Ba2F2ClI (space group P4mm), +0.5% uniaxial strain along [110]
functional: GGA-PBEsol
lowest optical phonon at the zone centre (negative if imaginary): 61.23 cm⁻¹
mean electronic relative permittivity: 3.360

NaGaSe2 (space group I4/mcm)
functional: PET-OMat-S (machine-learned potential)
lowest optical phonon at the zone centre (negative if imaginary): 55.33 cm⁻¹

B2 NiGa, -3% biaxial strain in the (110) plane, other dimensions held
functional: SevenNet-0 (machine-learned potential)
energy relative to the unstrained cell: 26.32 meV/atom
mean in-plane stress, positive in tension: -12.69 GPa

Hf2 S6 Zr1 (space group C2/m, monoclinic), -4.5% biaxial strain in the (001) plane, other dimensions held
functional: PBE+D3(BJ)
lowest optical phonon at the zone centre (negative if imaginary): 58.77 cm⁻¹